First-principles data

With LAK on r2SCAN geometries, we obtain for an O atom (bonded to 2 In, 1 Ga and 1 Zn; 3.76 Å from the defect) at interstitial H (charge -1; as a hydroxyl; nearest metals Ga at 2.6 Å, Zn at 2.6 Å, Zn at 2.7 Å, In at 3.0 Å and Ga at 3.2 Å) in glassy InGaZnO₄ (remark: such values missed their lab check; a learned potential made the glass; it may ionize in a larger cell; metals trap two of the electrons, and in HSE06 such forms are almost never as stable as charge +1; includes a lasting rearrangement of the glass) a ¹⁷O NMR quadrupolar coupling parameter C_Q of -2.66 MHz.